With DFT-r2SCAN, we obtain for W diffusion by exchange with a vacancy in MoN in Pnma (replacing molybdenum, paired with a molybdenum vacancy, with b < c < a) (remark: not checked against measurements; the perfect host can distort, which makes this less sure) an impurity–vacancy binding energy (positive if attractive) of 0.13 eV. With optB88-vdW//rev-vdW-DF2, we obtain for the reaction star-C4* → CCC* + C* on Rh(111) (star-C4: three bare carbon atoms around a fourth) (remark: not checked against measurements) a reaction energy relative to isolated adsorbed species, without coadsorbate interactions of -0.66 eV. With HSE06 on r²SCAN geometries, we obtain for a Ga atom (bonded to 4 O; 3.24 Å from the defect) at an O vacancy (charge +2; the missing O was bonded to 1 In and 2 Ga; nearest metals Ga at 2.2 Å, In at 2.5 Å, Ga at 2.7 Å, Ga at 3.2 Å and In at 3.7 Å) in amorphous InGaZnO4 (cooled at 3 K/ps) (remark: such values missed their lab check; a learned potential made the glass; includes a lasting rearrangement of the glass) a ⁷¹Ga quadrupole coupling C_Q (eQV_zz/h) of 31.8 MHz. Calculations on a H interstitial adjacent to Sc substituting for Ga in GaN (charge -1, Cs symmetry, local vibrational mode: the 2nd highest of 4) with HSE06 at r²SCAN's lattice yield a harmonic frequency of 1369 cm⁻¹. With HSE06 on r²SCAN+rVV10 geometries, we obtain for antipolar orthorhombic (Pbca) HfO2 with Sr on 6.25% of the cation sites and compensating vacancies on 3.12% of the O sites, with the dopants filling adjacent cation planes in turn, normal to the polar phase's b axis (fully relaxed Hf30Sr2O62 supercell) (remark: not checked against measurements) a calculated bandgap energy (counting any defect levels) of 5.61 eV. With DFT-r2SCAN, we obtain for the bcc Mo(110) / 1 atomic plane of hcp Ti(0001) / bcc Mo(110) junction (layers bottom-up, 15:14:15 surface cells, max. strain 0.9%, close-packed directions parallel) (remark: this method missed its lab check; an idealized interface; a layer is distorted or partly rebuilt) a Dupré work of adhesion of the Ti/upper Mo interface of 5.13 J/m^2. With PBE0-D3(BJ), we obtain for the gas-phase reaction Mo(OMe)6 → MoH(OMe)5 + HCHO a size of the imaginary frequency along the reaction coordinate at the transition state of 189 cm⁻¹, a R_TS(C-H) for bond breaking of 1.702 Å, a R_TS(Mo-O) for bond breaking of 2.849 Å and a forming Mo-H bond length in the transition state of 1.721 Å. Calculations on gaseous AlHBr (name: bromohydridoaluminium) with binary-encounter-Bethe (BEB) theory on Hartree-Fock orbitals with an ωB97M-V threshold (remark: not checked against measurements) yield an electron-impact ionization rate constant (Maxwellian EEDF, T_e = 2 eV) of 5e-16 m³/s, an electron-impact ionization rate constant (Maxwellian EEDF, T_e = 3 eV) of 3.2e-15 m³/s, an electron-impact ionization rate constant (Maxwellian EEDF, T_e = 5 eV) of 1.7e-14 m³/s and an electron-impact ionization rate constant (Maxwellian EEDF, T_e = 10 eV) of 7.2e-14 m³/s. With rev-vdW-DF2, we obtain for Mo(CH3NCH2)(N(CH3)2)3 adsorbed on Si-terminated Mo5Si3(110) a net QTAIM charge on the adsorbate of -0.98 e, a ΔΦ upon adsorption (1 adsorbate per 1.68 nm²) of -1.39 eV and a top harmonic vibrational frequency of the adsorbed species of 3089 cm⁻¹. Calculations on TiCl3(NH3)⁺ formation from gas-phase TiCl4(NH3) (e⁻ + TiCl4(NH3) → TiCl3(NH3)⁺ + Cl + 2e⁻) with r²SCAN-D4//ωB97X-D3(BJ) (remark: not checked against measurements) yield a 0 K thermochemical threshold energy of 10.64 eV. Calculations on the reaction Ru(dmpd)2* + O* → Ru(dmpd)* + CH3C(CH2)CHC(CH2)(CH3)O* on Ru(10-15) (dmpd: 2,4-dimethylpentadienyl) with harmonic transition-state theory on optB88-vdW//rev-vdW-DF2 (remark: the same calculation in rev-vdW-DF2 missed its lab check on barriers; a much lower path may exist; only an estimate, as no saddle converged) yield a log10 of the forward rate coefficient in s⁻¹ per surface site at 200 °C, for unit coverages of the reactants of -12.8, a log10 of the forward rate coefficient in s⁻¹ per surface site at 300 °C, for unit coverages of the reactants of -7.9, a log10 of the forward rate coefficient in s⁻¹ per surface site at 400 °C, for unit coverages of the reactants of -4.5 and a log10 of the reverse reaction rate per site in s⁻¹ at unit coverages and 300 °C of -12.5. Calculations on one additional Al atom in an amorphous SiOₓ network with x = 1.75 (net charge +1, mean of the cells) with RPA on r²SCAN's orbitals (remark: not checked against measurements; the glass is a bond-switching model; from 1 of 2 cells) yield a ΔE_m relative to r2SCAN for migration 10 Å from the lowest site of -0.03 eV. Calculations on AlCpCl2 adsorbed on Al-terminated γ-TiAl(110) with rev-vdW-DF2 (remark: this method missed its lab check on binding energies) yield a ΔG of adsorption at 200 °C and a pressure of 10 Pa, harmonic adsorbate model of -0.68 eV, a ΔG of adsorption at 300 °C and a pressure of 10 Pa, harmonic adsorbate model of -0.41 eV and a ΔG of adsorption at 400 °C and a pressure of 10 Pa, harmonic adsorbate model of -0.14 eV. With DFT-HSE06, we obtain for B on Al's site next to a vacancy of Al in wurtzite AlN in P63mc (charge -2, spin 1/2, about C1 symmetry, nucleus: N with 1 B at 1.59 Å and 2 Al at 1.94 to 1.95 Å, with the most spin) a ¹⁴N principal hyperfine coupling constant (smallest in magnitude) of -7.28 MHz, a nitrogen-14 hyperfine interaction tensor eigenvalue with the middle absolute value of -7.61 MHz, an A(¹⁴N) principal value (largest in magnitude) of 109 MHz and a core-polarization contribution to the ¹⁴N isotropic hyperfine coupling constant of -38.8 MHz. Calculations on the CH3CH2CH2CH3 adsorbate on the Ni/Si-terminated NiSi(111) facet with rev-vdW-DF2 (remark: this method missed its lab check) yield a ΔE_ads (negative for stable adsorption) of -0.42 eV and an energy of formation from CH4(g) and H2(g) of 1.53 eV. With DFT (LDA), we obtain for Hf0.5Zr0.5O2 with the tetragonal P42/nmc structure (σ = 0, single SQS configuration, Hf16Zr16O64) a shortest edge length of the pseudo-cubic unit cell of 5.017 Å, an intermediate pseudocubic lattice parameter of 5.017 Å and a longest pseudocubic lattice parameter of 5.107 Å.